Simulation summary

[PET-MAD-S 1.6 (machine-learned potential)] Ba2Zn2SiAl (space group P-6m2): stiffness matrix element C44 = 22.79 GPa, Voigt-Reuss-Hill Poisson ratio ν_VRH = 0.281, longitudinal sound velocity v_l (polycrystalline) = 3.781 km/s, speed of sound (shear waves, polycrystal) = 2.086 km/s, elastic Debye temperature θ_D = 227.3 K